Simulation summary

We ran HSE06 on LiCuBi<sub>2</sub>Se<sub>4</sub> [#10] and found that its theoretical band gap is 0.77 eV.
When NiPt<sub>3</sub>S<sub>4</sub> [#69] is calculated with SCAN (remark: doubtful: the gap is so narrow that the bands may be crossed or inverted), the theoretical band gap is 0.04 eV.
We ran DSH on LaAu<sub>2</sub>InO<sub>4</sub> [#12] and found that its theoretical band gap is 2.93 eV.
We ran r2SCANh on Ca2LaBiO6 [C2/m] and found that its theoretical band gap is 2.83 eV.
We ran HSE06 on Mg4Hf4Cu3AgZn4 [P-43m] and found that its theoretical band gap is 0.00 eV.
When Ti2I5Br [Amm2] is calculated with rev-vdW-DF2, the theoretical band gap is 0.00 eV.
When RbNaZnO<sub>2</sub> [#15] is calculated with mBJ, the theoretical band gap is 3.87 eV.
We ran r²SCAN on Y12AlSn3 [P4/mmm] (+2.25% shear strain between [110] and [001]) and found that its theoretical band gap is 0.00 eV.